Within r2SCAN+rVV10, V_Ag⁰ in tetragonal Ag2InBSe4 in I-4, tetragonal is found to have a change in total cell magnetization due to one vacancy of 0.00 μB.
Within r2SCAN, V_Fe⁰ in tetragonal TmFe4Ge2 (thulium iron germanide) in P4_2/mnm, tetragonal (remark: 4f moments left out) is found to have a change in total cell magnetization due to one vacancy of -2.11 μB.
Within r2SCAN, a neutral In vacancy in LaPd2In2 in P21/m is found to have a change in total cell magnetization due to one vacancy of 0.00 μB.
Within r2SCAN+rVV10, a neutral Al vacancy in CdAlSbTe in R3m is found to have a change in total cell magnetization due to one vacancy of 2.45 μB.